DFT results

Task: estimate the HISS result for interstitial O near the interface of SiO2 with the ±c faces of 4H-SiC (4.9 Å into the 4H-SiC from interface 2, the C face, (000-1), of 4H-SiC against SiO2, bonded to 1 C + 2 Si at charge +2, bonded to 3 Si at charge -2) (remark: one site in one model; shallow levels aren't counted).
Answer: stable charge state q at EF = EV (4H-SiC) 1 e and stable charge state at the CBM of 4H-SiC -2 e